Ge9C (space group Cm), (010) biaxial strain, ε = +3% by DFT-PBEsol -> maximum distance from C to its first-shell neighbors 2.199 Å, out-of-plane strain normal to (010) -1.371 %
WPCl, sheet, +4% in-plane biaxial strain by DFT-PBEsol (remark: doubtful) -> IP 6.18 eV
Y3Fe4Co9B2 (space group P6/mmm) by DFT-PBE -> E_form -0.26 eV per atom
CsCu2Br3 (space group Cmcm) by PET-OMat-S (machine-learned potential) -> lowest zone-center optical phonon frequency (negative if imaginary) -45.04 cm-1
MgCd4Se2Te3 (space group I-4m2), under uniaxial strain of -1.5% in the [110] direction by DFT-PBEsol -> average electron effective mass 0.07 m₀
NbTi3O8 (space group C222), (001) biaxial strain, ε = -0.5% by DFT-PBE -> theoretical energy gap 0.00 eV
zinc orthosilicate-II by DFT (LDA) (remark: doubtful: it includes the strain energy of another functional's geometry) -> E_form -2.30 eV per atom [expt.: Zn2SiO4 (R-3): formation enthalpy -2.4233 eV/atom (298 K)]
C, sheet, -2% uniaxial strain in its plane, at right angles to a shortest lattice vector by DFT-PBE (remark: without LO-TO splitting) -> highest Γ-point phonon frequency 1621 cm-1
Cs3Ag2Cl5 (space group P4/mmm) by DFT (LDA) -> volume per atom 25.1 Å³/atom
NiPt (space group P-6m2) by MEAM (force field) -> volume per atom 13.2 Å³/atom
LiTi8O13 (space group R-3), at 8 GPa by DFT-PBEsol -> N(E) within ~0.4 eV of EF 0.283 states/eV per atom
Fe4CoNi (space group Amm2) by MEAM (force field) -> volume per atom 11.6 Å³/atom